GGA-PBEsol run on MnFePt4Ga2 (P4/mmm) finished: volume = 14.1 Å³/atom
PBEsol+DMFT run on CoPt2Ni5 (I4/mmm), under uniaxial strain of +1.5% in the [001] direction finished: largest lasting moment of a d shell in the paramagnet = 1.573 μB, largest instantaneous moment of a d shell = 1.855 μB
GGA-PBEsol run on TaTiSi (P4/nmm) (remark: without LO-TO splitting) finished: highest zone-center phonon = 389 cm-1
rev-vdW-DF2 run on InSb2Se4 (Cm), R3m-type ordering finished: density = 6.019 g/cm³, mean distance to the nearest neighbour = 2.825 Å
r2SCAN meta-GGA run on Ti2PdNi3Al2 (P3m1) finished: volume = 13.8 Å³/atom
SevenNet-0 (machine-learned potential) run on Mg2TaS3 (P-3m1) finished: lowest optical phonon at the zone centre (negative if imaginary) = 89.09 cm⁻¹
GGA-PBEsol run on Pb5S2SeTe2 (I4mm), +0.8% equibiaxial strain in (110) finished: electron effective mass = 0.69 m_e
rev-vdW-DF2 run on NaSr2Pb2B3N6 (Fmmm) finished: volume = 15.8 Å³/atom
GGA-PBEsol run on Si3Ru2C2N3 (R3m), pressure: 16 GPa finished: density of states within about 0.2 eV of the Fermi level = 0.424 states/eV per atom
M08-SO run on C8H4N2S2 (P21/c), pressure: 1.5 GPa finished: calculated band gap = 6.16 eV
HSE06 hybrid DFT run on PtSnMoS6 (P3m1) (remark: doubtful: it includes the strain energy of another functional's geometry) finished: formation energy = -0.39 eV/atom
PET-OMat-S (machine-learned potential) run on zirconium monosulfide (P63mc) finished: formation energy = -1.10 eV/atom